DFT results

According to r²SCAN molecular dynamics, the recoil ejection of AlCl from the surface of α-Al₂O₃(0001) slab with O exchanged for 2 Cl at a density of 5.1 per nm², starting from the clean surface (kick along the outward normal to the group fragment of 1 Al and 1 Cl as a whole with ligands that it shared with its neighbours, which has 2 Al-O, 2 Al-Cl and 1 Cl-Al bonds to the surface and whose Al lies 4.32 Å below the highest atom, 1.37 nm² cell at 0 K, one trajectory after a recoil of 9.972 eV, the departing fragment being the kicked atoms with any ligands that hung on them, less any that have broken away) (remark: may be off, as the trajectory didn't conserve energy well) has a total on-site magnetic moment of the departing fragment's atoms at 172.34 fs of 0.00 μ_B, a total on-site magnetic moment of the departing fragment's atoms at 583.57 fs of 0.00 μ_B, a total on-site magnetic moment of the departing fragment's atoms at 643.56 fs of 0.00 μ_B and a total on-site magnetic moment of the departing fragment's atoms at 709.56 fs of 0.00 μ_B. At the HSE06 level, Mg on Hf's site near the interface of amorphous HfO2 on amorphous InGaZn4O7 (0.7 Å into the amorphous HfO2 from interface 1, at a site bonded to 5 O, Fermi level at the VBM of amorphous InGaZn4O7, against hcp Mg and hcp Hf) (remark: one site in one model; a hybrid's energy for a metal is a doubtful reference; not checked against measurements) shows a ΔHf (q = +1) of 4.52 eV, a ΔHf (q = 0) of 5.75 eV and a ΔHf (q = -1) of 7.63 eV. According to ωB97M-V/SMD//B3LYP-D4, the H₃O⁺-assisted aqueous hydrolysis of the Ti-O bond in the Ti silicate cluster TiF₃-OSi(OH)₃ (3 more waters included explicitly, 1 mol dm⁻³ etchant, proceeds by hydrolysis) (remark: this method missed its lab check; includes the metal's uptake of water; the metal may hold too few waters; forms with a further bridge, which can be much lower, were left out) has a ΔG of the reactant complex vs. separated reactants (25 °C) of -13.6 kJ mol⁻¹, a ΔG(separated reactants → TS) at 25 °C for Ti–O rupture of 41.3 kJ mol⁻¹ and a Gibbs free energy of the product complex relative to the separated reactants at 25 °C of -10.5 kJ mol⁻¹. At the HSE06 at r²SCAN's lattice level, a B–Sc defect pair (B_Ga–Sc_Ga) in wurtzite gallium nitride (space group P6₃mc) (charge 0, Cs symmetry, local vibrational mode: the 2nd highest of 6) (remark: may lie within the host's longitudinal optical band) shows a harmonic vibrational frequency of 788 cm⁻¹.